crystal, symmetry, case, functional, work function [eV]
V3O5F, "Pmn21, #31", "(013) surface, outermost layer 2 O, subsurface O", r²SCAN, 5.29
La4PdAu3, "Pmm2, #25", "(001) surface, outermost layer La, subsurface Pd", r²SCAN, 2.61